DFT results

| Formula | Symmetry | System | Functional | Remark | Result |
|---|---|---|---|---|---|
| tetragonal In₂AlBSb₄ | P-42m, tetragonal | - | PBEsol | - | S-wave velocity of the polycrystalline material 2.209 km/s; Debye temperature from elastic wave velocities 240.4 K |
| TiRu2AgAl2 | Cmmm | - | r2SCAN | - | DOS within ~0.2 eV of EF 0.524 states/eV per atom; ħω_p (directional average) 4.287 eV; direction-averaged resistivity scaling figure of merit (ρ0λ) 12.23 10⁻¹⁶ Ω m² |
| hexagonal HfCu₂Al intermetallic | P6₃/mmc, hexagonal | - | r2SCAN | - | room-temperature resistivity 22 μΩ-cm |
| Sc3Co2Pd | P4/mmm | - | r²SCAN+rVV10 | - | atomic volume 16 Å³ per atom |
| tetragonal V₂CO | I4₁/amd, tetragonal | - | r2SCAN | - | density 5.897 g/cm3; average nearest-neighbor distance ⟨dNN⟩ 1.980 Å; lattice parameter along the a axis 4.119 Å; unit cell dimension c 8.623 Å; average of the 6 shortest interatomic distances from the V site 2.098 Å |
| LaPtSb | P63mc | - | LDA | - | atomic volume 24 Å³ per atom |
| Te2P2Se | R-3m | - | PBEsol+D3 | - | Voigt–Reuss–Hill shear modulus 33.75 GPa; Young's modulus (Voigt–Reuss–Hill average) 83.19 GPa; stiffness matrix element C11 129.7 GPa; stiffness matrix element C12 28.61 GPa; stiffness matrix element C13 29.36 GPa |
| rhombohedral titanium tin carbide (TiSn₃C₄) | R3m, rhombohedral | - | r2SCAN | - | E_form 0.5 eV per atom |
| BaPdTe | F-43m | - | LDA | - | direction-averaged hole mass mh (harmonic mean) 0.146 m₀ |
| tetragonal RhPd₅ intermetallic | P4/mmm, tetragonal | - | HSE06 | without LO-TO splitting | highest optical phonon frequency at Γ 236 cm⁻¹ |
| Al5P3AsSb | R3m | - | PBEsol | - | E_form -0.4 eV per atom |
| rhombohedral ordered Mg₀.₂₅Cd₀.₇₅S₀.₅Se₀.₅ | R3m, rhombohedral | biaxial ε∥ = +2%, (0001) plane | PET-OMat-S (machine-learned potential) | without LO-TO splitting | highest optical phonon frequency at Γ 267 cm⁻¹ |
| hexagonal NaBrF₂ | P6₃/mmc, hexagonal | - | PET-MAD-S 1.6 (machine-learned potential) | - | atomic volume 18 Å³ per atom |
| Ag4TiTe3S | Cm | - | PBEsol | doubtful | average electron effective mass 0.83 m₀ |
| tetragonal ordered Y₂Si₀.₅Ge₀.₅S | I-4m2, tetragonal | - | r2SCAN | doubtful: the average over energy may be far from the value at the Fermi level itself, and can even change the other way | DOS within ~0.2 eV of EF 0.156 states/eV per atom |
| Sr3AsP | Pmmn | - | r2SCAN | - | direction-averaged hole mass mh (harmonic mean) 0.528 m₀ |